Calculated properties

* MoO(CH3)Cl3 + Al(CH3)3 → MoO(CH3)2Cl2 + Al(CH3)2Cl TS (ligand exchange, gas phase), S = 0 pathway: ωB97X-D3(BJ) Mo-Cl distance (breaking bond) 2.94 Å, Mo-Cl Mayer bond order (breaking bond) 0.33, Al-C distance (breaking bond) 2.30 Å, Al-C Mayer bond order (breaking bond) 0.28, Mo-C distance (forming bond) 2.28 Å, Mo-C Mayer bond order (forming bond) 0.86